compound; space group; system; method; remark; E_surf [J m-2]
tetragonal intermetallic V4MnFe3(210); #123; -; r2SCAN; -; 2.7
orthorhombic Cs4(CN)Cl3(311); #39; -; r2SCAN; -; 0.2
monoclinic GeSe2S(010); #9; -; r2SCAN; perhaps lowered by a distortion; 0.5
monoclinic BiAl3Te3 (bismuth aluminum telluride); #8; (20-1) face; r²SCAN+rVV10; may be polar; 0.6
monoclinic Ti2V3N5 (titanium vanadium nitride); #12; (201) face; r2SCAN; -; 1.9
tetragonal intermetallic MnPt2(001); #123; -; r2SCAN; -; 1.9
orthorhombic intermetallic Nb3Fe10Ga7(110); #71; -; r2SCAN; -; 1.9
Co2MnAl; Fm-3m; (210) surface; r2SCAN; -; 2.4
LuMn2Al4; I4/mmm; (110) surface; r2SCAN; -; 1.4
rhombohedral B2S3(11-20); #146; -; r2SCAN; -; 0.1
triclinic Th14Hf7TiO44 (thorium hafnium titanium oxide); #1; (50-1) face; r2SCAN; -; 1.4
triclinic GdRuO4 (gadolinium ruthenium oxide); #2; (102) face; r2SCAN; -; 1.1
CoTa2O7; I-4m2; (001) surface; r2SCAN; -; 0.7
tetragonal NiTh4N4 (nickel thorium nitride); #129; (110) face, spin polarization neglected; r2SCAN; -; 1.2
DyPtAu; Cmcm; (001) surface; r2SCAN; -; 1.3
w-BN(10-10); #186; -; r2SCAN; -; 2.2
Ni8Ga7Ge; R3; (01-12) surface, no spin; r2SCAN; -; 1.5
tetragonal Ba4Bi2Te (barium bismuth telluride); #122; (211) face; r2SCAN; perhaps lowered by a distortion; 0.5
ZrNbFe2Co2AlSn; P-4m2; (001) surface; r²SCAN+rVV10; -; 2.1
orthorhombic ZnGa2S4 (zinc gallium sulfide); #74; (013) face; r2SCAN; perhaps lowered by a distortion; 0.1
orthorhombic CsNdHgPo3(021); #63; -; r²SCAN+rVV10; may be polar; 0.4
Tc3CN; P63mc; (0001) surface; r2SCAN; -; 1.5
K8MnGa7O16(OH)4; P1; (001) surface, no spin; r2SCAN; -; 0.1
tetragonal intermetallic V6ZnIn(211); #123; -; r2SCAN; -; 2.2